[r²SCAN] AgMgGaSe3 (Cc), temperature: 300: c-axis κ_lat at 300 K from first-principles Boltzmann transport (r²SCAN) = 1.52 W/(m·K)
[Meep, on r2SCAN] γ-nickel: wire-grid polarizer extinction ratio at 365 nm = 23.8 dB, 365 nm transmittance as a wire-grid polarizer = 70 %
[r²SCAN] hexagonal Ga1 N1 Zr2 (No. 194): ρ = 6.86 g/cm3, energy above the lowest-energy combination of other phases = 69 meV/atom, E_coh = 6.02 eV/atom, total DOS at the Fermi energy = 0.31 per eV per atom
[r²SCAN] rhombohedral N2 Ta1 Zr3 (No. 166): width of the energy window where the principal components of Re ε differ in sign = 0.00 eV, C* value in CIELAB colour space = 7, CIELAB lightness = 79, a* value = -4, b* color value (+ yellow, − blue) = 6, lowest principal plasma energy = 3.86 eV
[r²SCAN] monoclinic Cd2 Hg1 S3 (No. 9): G-modulus = 16 GPa, tensile modulus = 45 GPa
[HSE] rhombohedral Cd1 S1 Se4 Zn4 (No. 160): calculated smallest direct band-gap energy E_g,dir = 2.22 eV, ρ = 5.07 g/cm3, energy above the lowest-energy combination of other phases = 15 meV/atom
[r²SCAN] Mg2GeSiN4 (Pmn21): ρ = 3.83 g/cm3, energy above the lowest-energy combination of other phases = 54 meV/atom, E_coh = 4.88 eV/atom
[a photodiode's simulation (drift-diffusion, with HSE06's gap and AMSET on r2SCAN's bands)] orthorhombic Hf1 N6 Sr7 (No. 60): photodetector bandwidth = 3.08 GHz, bandwidth × quantum efficiency = 3.08 GHz, photodiode saturation current density = 286.1 A/cm², QE (λ = 355 nm) = 100 %